First-principles data

| compound | system | functional | remark | result |
|---|---|---|---|---|
| adsorbed OH on the (100) surface of iridium | 1.19 nm² cell | rev-vdW-DF2 | at best metastable in rev-vdW-DF2 | WF at 15.1 per nm² 5.29 eV; mean atoms-in-molecules (Bader) net charge per adsorbate at 15.1 per square nanometre -0.39 e |
| α-cristobalite SiO$_{2}$(101) surface with a single-silanol density of 4.9 nm⁻² | reaction O-WCl4* + Si2H6 → O-WHCl3* + SiH2(SiH3)Cl (ligand swap with a co-reactant; following O-H* + WCl5 → O-WCl4* + HCl; the grafted W is bonded to one O and one OH of the surface), 1.63 nm² cell | HSE06-D3(BJ)//r²SCAN+rVV10 | not checked against measurements; the reference surface relaxed to a lower form | activation energy from the adsorbed state 0.82 eV; apparent barrier referenced to separated reactants 0.36 eV; E$_{a}$,rev (from adsorbed products) 0.77 eV; E$_{a}$,overall incl. desorption (largest energy increase from any state to a later one) 0.82 eV |
| Te-doped BAs (F-43m, 6.25% of As sites substituted, 2.3×10²¹ cm⁻³) | periodic array of neutral dopants, at the undoped r2SCAN lattice, no spin-orbit coupling | r2SCAN | not checked against measurements | number of free electrons per dopant atom 1 |
| clean wz-ZnO(10-10) surface | ordered monolayer of the carboxylic acid C13H23F3O2 (R-COOH → RCOO* + H*, R = 12,12,12-trifluorododecyl, H* on a surface anion), 2.39 molecules per nm², 2 per cell | BEEF-vdW on rev-vdW-DF2 geometries | not checked against measurements | energy change per molecule on reaction of the gas with the uncoated surface (negative if energy is released) -3.03 eV |
| free-standing rutile (P42/mnm) GeO$_{2}$(101) slab with 6 cation layers | 2×1 cell, with 6 H2O taken up on each face per 46 Å² cell | r²SCAN on r²SCAN+rVV10 geometries | not checked against measurements; some molecules are loosely bound and turn easily; sensitive to the arrangement of H | magnitude of the vacuum-level step across the film 0.00 eV |
| β-Si3N4(0001) with 6.0 NH2 and 6.0 NH per nm² | band of the rock of NH2 bonded to Si (one mode per cell) at the reacting site after the step N-H* + SiMe3Cl → N-SiMe2Cl* + CH4, 1.5 nm² cell | rev-vdW-DF2 | not checked against measurements; the product may have lower forms | infrared intensity per cell for polarization perpendicular to the surface 8.8 km/mol |
| first transition state in the aqueous oxidation of the Ge-Si bond of GeH(SiH3)2-SiH3 (a cluster model of SiGe) by H2O2 with NH3 | 3 further explicit waters, etchant at 1 mol/L, its parts already together, multistep oxidation; at this point: Si-O forms | B3LYP-D4/C-PCM | - | Ge–Si_LG distance (LG: leaving group) 2.387 angstrom; imaginary-mode frequency ν$_{i}$ (magnitude) 59 cm-1 |
| H/Rh(100) with 13.9 H atoms nm⁻² adsorbed on the originally clean surface | 1.15 nm² cell | r²SCAN+rVV10 | from a provisional projection; its electronic state is in doubt; r2SCAN+rVV10's magnetism here may be an artefact | bond-averaged H-Rh ICOHP for added H atoms with Rh coordination number 2 -2.18 eV; ICOBI-derived mean bond order of H–Rh bonds formed by added H having 2 Rh in the first coordination shell 0.34 |